Calculated properties

| compound | case | method | remark | result |
|---|---|---|---|---|
| 180°-twisted PtSe2 bilayer shifted halfway from AbC AcB to AbC BaC stacking | in-plane lattice strained -2% along both axes, site letters run upward, cations lowercase and anions uppercase | r²SCAN+rVV10 | not checked against measurements | relative stacking energy (AbC AcB set to zero) 21.35 meV per unit cell; interlayer separation measured between the facing planes of atoms 3.206 angstrom |
| antiparallel bilayer SnS2 with eclipsed interfacial anions (AbC CbA stacking) | stacking listed bottom to top, anions in uppercase | rev-vdW-DF2 | not checked against measurements; sensitive to the choice of valence shells | relative stacking energy (AbC AcB set to zero) 82.33 meV per unit cell; interlayer separation measured between the facing planes of atoms 3.705 angstrom |
| an antiparallel bilayer of ZrSe2 in AbC CbA stacking | at +2% biaxial strain, sites lettered from the bottom, anions in capitals | rev-vdW-DF2 | not checked against measurements; sensitive to the choice of valence shells | relative stacking energy (AbC AcB set to zero) 69.09 meV per unit cell; interlayer separation measured between the facing planes of atoms 3.579 angstrom |
| antiparallel bilayer of SnS2 on HfS2 in AbC CbA stacking | stacking notation starts at the bottom, capitals mark anions, common in-plane lattice imposed on the layers | HSE06-D3(BJ) on r²SCAN+rVV10 geometries | not checked against measurements; sensitive to the layer spacing, which this method didn't relax | relative stacking energy (AbC AcB set to zero) 108.15 meV per unit cell |
| antiparallel bilayer of HfSe2 on ZrSe2 in AbC CbA stacking | stacking notation starts at the bottom, capitals mark anions, common in-plane lattice imposed on the layers | DFT-LDA | not checked against measurements; rough, as the gap is nearly or fully closed | relative stacking energy (AbC AcB set to zero) 60.81 meV per unit cell; interlayer separation measured between the facing planes of atoms 3.464 angstrom; out-of-plane potential difference (top minus bottom, in vacuum) 62.6 mV |
| antiparallel bilayer HfS2 with eclipsed interfacial anions (AbC CbA stacking) | stacking listed bottom to top, anions in uppercase | optB86b-vdW | not checked against measurements; sensitive to the choice of valence shells | relative stacking energy (AbC AcB set to zero) 60.09 meV per unit cell; interlayer separation measured between the facing planes of atoms 3.490 angstrom |
| an antiparallel bilayer of PtS2 in AbC CbA stacking | at -2% biaxial strain, sites lettered from the bottom, anions in capitals | r²SCAN+rVV10 | not checked against measurements | relative stacking energy (AbC AcB set to zero) 85.41 meV per unit cell; interlayer separation measured between the facing planes of atoms 3.749 angstrom |
| antiparallel bilayer of SnSe2 on HfSe2 with its upper layer shifted 5/12 of the cell's long diagonal from AbC CbA stacking | sites lettered from the bottom, anions in capitals, strained to a common lattice, AbC AcB is at 1/3 | r²SCAN+rVV10 | not checked against measurements | relative stacking energy (AbC AcB set to zero) 9.80 meV per unit cell; interlayer separation measured between the facing planes of atoms 3.217 angstrom; out-of-plane potential difference (top minus bottom, in vacuum) 26.3 mV |